Calculated properties

Task: estimate the r2SCAN+rVV10 result for a Ti2AlN(0001)/ThNi2(10-11) junction.
Answer: work of separation W_sep 3.92 J m⁻², minimum interfacial distance 2.48 Å and work function difference (film minus the substrate) 1.45 eV